Simulation summary

When ordered In0.5Sc0.25Al0.25N (#8) is calculated with PBE, the static dielectric constant ε0 is 12.2.